DFT results

| compound | symmetry | system | measured | theory | remark | result |
|---|---|---|---|---|---|---|
| HfZrS2Se2 | Cm | sheet, 2 monolayers | - | rev-vdW-DF2 | doubtful | ionization potential 6.11 eV |
| BaPdP | I41md | - | - | MACE-MPA-0 (machine-learned potential) | - | volume 24.5 Å3/atom |
| Ca2Ta3NbRu6 | I4mm | - | - | AM05 | doubtful: it includes the strain energy of another functional's geometry | mixing enthalpy with respect to P4/mmm CaNb2Ru3 and P4/mmm CaTa2Ru3 0.729 meV per atom |
| Pt3Cu4 | I4/mmm | - | - | optB88-vdW | - | N(E) within ~0.2 eV of E_F 0.593 states/eV per atom |
| ScCoAl5 | P4/mmm | neutral Al vacancy (12-fold site), 28-atom cell | - | rev-vdW-DF2 | - | N(E) within ~0.4 eV of E_F 0.389 states/eV per atom |
| ZrRuPdGa | I-4m2 | (100) facet, 8.4 Å slab | - | HSEsol | - | N(E) within ~0.2 eV of E_F 0.418 states/eV per atom |
| NaHgSe | C2/m | (010) facet, 5.4 Å slab | - | DFT-r2SCAN | - | ionization potential 5.03 eV |
| BaZn2InSn | - | (100) film, about 9 Å thick (on the ordered crystal's own axes), with Ag for the outermost In | - | DFT-PBEsol | - | N(E) within ~0.2 eV of E_F 0.433 states/eV per atom |
| Ni2In3 | P-3m1 | iridium atom occupying a nickel lattice site, 1-in-12 replacement | - | DFT-r2SCAN | - | lattice constant a 4.397 Å; c lattice constant 5.314 Å; average distance from the dopant site to its 11 nearest neighbors 2.799 Å; relative change in mean atomic volume 1.135 % |
| Li4ZnN2 | R-3m | (11-20) facet, 7.2 Å slab | - | HSEsol | - | ionization potential 4.43 eV |
| Cs5F4Cl | C2/m | (100) surface, 12.5 Å film | - | r²SCAN+SOC | doubtful | computed energy gap 4.57 eV |
| antifluorite Li2Te | Fm-3m | - | - | DFT-PBEsol | - | highest Γ-point phonon frequency of the simulation cell 399.8 cm-1 |
| NiAs-type CoS | P63/mmc | (10-10) facet, 11.4 Å slab | - | HISS | - | N(E) within ~0.2 eV of E_F 0.280 states/eV per atom |
| In3PAs2 | P63mc | neutral P vacancy, 36-atom cell | - | DFT (LDA) | doubtful | total spin magnetic moment of the cell 0.330 Bohr magnetons; largest local magnetic moment (spin contribution) 0.054 Bohr magnetons |
| Hf2Ti3C4 | C2/m | - | - | r²SCAN+D3(BJ) | - | N(E) within ~0.4 eV of E_F 0.257 states/eV per atom |
| CuRhCo12Pd2 | Imm2 | - | - | PET-OMat-S (machine-learned potential) | - | compression modulus 167 GPa |
| Cu2SiGeO6 | Pmm2 | - | - | r²SCAN+D3(BJ) | - | ρ 4.631 g/cm^3; average nearest-neighbor distance 1.743 Å; lattice constant a 2.912 Å; b-axis lattice constant 8.467 Å; c lattice constant 4.710 Å; average bond length from Si to its 4 closest atoms 1.651 Å |
| Y2SnC | P63/mmc | (11-20) facet, 3.6 Å slab | - | DFT-r2SCAN | doubtful | N(E) within ~0.2 eV of E_F 0.161 states/eV per atom |
| AgTl2CrCl6 | C2/m | - | - | DFT-PBEsol | - | minimum distance between any two atoms 2.335 Å |
| MgNiP | P4/nmm | - | - | DFT-r2SCAN | - | lattice constant a 3.780 Å; c lattice constant 5.868 Å; ρ 4.514 g/cm^3; average nearest-neighbor distance 2.409 Å; minimum distance between any two atoms 2.309 Å |
| TiMo2Se2Te4 | P3m1 | antimony atom occupying a tellurium lattice site (site 2 of 4), 1-in-16 replacement | - | r²SCAN+rVV10 | - | lattice constant a 3.515 Å; c lattice constant 21.16 Å; average distance from the dopant site to its 3 nearest neighbors 2.770 Å; relative change in mean atomic volume -0.405 % |
| TaAu5 | C2/m | (100) surface, 11.9 Å film | - | DFT-r2SCAN | - | surface formation energy 0.98 J/m^2 |
| Ti2PdN | R-3m | (11-20) facet, 5.9 Å slab | - | DFT-HSE06 | - | electron work function 3.36 eV |
| Zr2NbSe6 | - | arsenic atom occupying a selenium lattice site (next to 1 Nb and 2 Zr) in a sheet, 1-in-18 replacement | - | r²SCAN+D3(BJ)-ATM | - | substitution energy E_sub 1.37 eV |
| ordered Cd0.75Zn0.25Se | P-43m | - | - | DFT-HSE06 | - | computed widest band gap in the vicinity of the Fermi level 1.663 eV; computed E_LUMO − E_HOMO 1.663 eV |
| TiGe2 | - | (0001) film, about 11 Å thick, with hafnium in place of the outermost titanium | - | DFT-PBEsol | - | electron work function 3.80 eV |
| stannite Cu2ZnGeSe4 | - | arsenic atom occupying a copper lattice site, 1-in-8 replacement | undoped Cu2ZnGeSe4 (phase not stated): band gap 1.6 eV (direct) | DFT-HSE06 | - | computed widest band gap in the vicinity of the Fermi level 0.505 eV; computed E_LUMO − E_HOMO 0.000 eV |
| SrZnGa | Imm2 | - | - | DFT-PBEsol | - | N(E) within ~0.4 eV of E_F 0.454 states/eV per atom |
| RaRhF6 | R-3m | (11-20) facet, 3.8 Å slab | - | DFT-r2SCAN | - | computed energy gap 0.68 eV |
| Sc5As4Se | Immm | - | - | DFT-r2SCAN | - | N(E) within ~0.2 eV of E_F 0.206 states/eV per atom |
| cubic diamond (C) | - | (111) facet, 6.2-Å-thick slab passivated with hydrogen | bulk C (diamond, Fd-3m): smallest direct gap 7.3 eV (298 K) | PBEsol+D3(BJ) | doubtful | computed smallest valence-to-conduction band gap at the same k-point 4.445 eV |
| SrSnGeO5 | C2/c | neutral interstitial hydrogen, 32-site supercell, all Δμ = 0 relative to the elemental phases | - | DFT-HSE06 | doubtful: it includes the strain energy of another functional's geometry | E_f 2.00 eV |